DFT results

Calculations on zinc tin phosphide (Pmc2₁) with r²SCAN yield a crystal density of 4.52 g/cm3, a formation energy ΔEcp relative to the most competing phases of 10 meV atom⁻¹ and an atomisation energy per atom of 3.13 eV per atom. In the lab, ZnSnP2 (chalcopyrite, I-42d) shows a density of 4.527 g/cm³ (X-ray).
With r²SCAN+rVV10, we obtain for NaSr2Zr4Zn12 (R3m) a crystal density of 5.68 g/cm3, a formation energy ΔEcp relative to the most competing phases of 35 meV atom⁻¹, an atomisation energy per atom of 2.88 eV per atom and a density of states at the Fermi energy of 0.40 per eV per atom.